Calculated properties

Formula	Symmetry	System	Theory	Result
SnPb5S5Te	P3m1	-	M05-2X	calculated widest band gap in the vicinity of the Fermi level 2.037 eV; calculated energy gap between occupied and unoccupied states 2.037 eV
Zn3PdRh2	P4/mmm	(101)-oriented surface, 11.3 Å film	GGA-PBEsol	surface energy γ 2.13 J/m²
tetragonal MoBaO4	-	Lu at the Mo position, 1 in 4	optB88-vdW	total magnetic moment per cell 3 μ_B; largest on-site spin moment 0.453 μ_B
Zr2Sn	I4/mcm	(101) surface, 8.7 Å film	GGA-PBEsol	surface energy γ 1.64 J/m²